According to RPBE, Al in place of Sc at the Σ = 3 (112) symmetric tilt grain boundary (tilt axis [1-10]) in L1_2 Al3Sc (one antisite atom per 1.64 nm²) (remark: not checked against measurements; the cut leaves faces that lie above the crystal's plain ones) has an E_seg(free surface) − E_seg(interface) per antisite atom in the Rice-Wang model, with E_seg negative if bound and the most stable site on either fracture surface of -0.75 eV. According to DFT (r2SCAN), molybdenum substituting for silicon at the (211) twin boundary in C11b MoSi2 (one antisite atom per 0.85 nm²) (remark: not checked against measurements) has an E_seg(free surface) − E_seg(interface) per antisite atom in the Rice-Wang model, with E_seg negative if bound and the most stable site on either fracture surface of 0.31 eV, a ΔW_sep, antisite at its most stable fracture-surface site (either surface), per unit area of 0.06 J/m^2 and a free-surface segregation energy of an antisite atom from a substitutional site in bulk MoSi2 to its most stable site on either fracture surface (negative if bound) of -2.83 eV. According to DFT (PBEsol), Si substituting for Mo at the coincidence interface of tetragonal MoSi2(110) with TiN(001) (one antisite atom per 1.06 nm², matched at 6:12 surface cells, rotated by 1.7°, TiN strained by 2.7% and -3.8%) (remark: the same calculation in r2SCAN missed its lab check; an idealized interface, with no sites tried inside the TiN) has a work-of-separation change per antisite atom, Rice–Wang, MoSi2 fracture surface (embrittling if negative) of -1.10 eV. According to DFT (PBEsol), the Ni_Si substitutional defect at the (101) twin boundary in MnP-type NiSi (one antisite atom per 1.01 nm²) (remark: not checked against measurements; the fracture surfaces are metastable) has an E_seg(free surface) − E_seg(interface) per antisite atom in the Rice-Wang model, with E_seg negative if bound and the surface site the one left by cleavage of -0.50 eV. According to RPBE, Ti replacing Si at the (113) twin boundary in C54-phase TiSi2 (one antisite atom per 0.72 nm², with a the shortest axis and c the longest) (remark: not checked against measurements; the fracture surfaces are metastable) has an E_seg(free surface) − E_seg(interface) per antisite atom in the Rice-Wang model, with E_seg negative if bound and the most stable site on either fracture surface of -0.25 eV. According to DFT (PBEsol), tungsten substituting for silicon at the (211) twin boundary in C11b WSi2 (one antisite atom per 0.85 nm²) (remark: not checked against measurements) has an E_seg(free surface) − E_seg(interface) per antisite atom in the Rice-Wang model, with E_seg negative if bound and the most stable site on either fracture surface of 0.31 eV.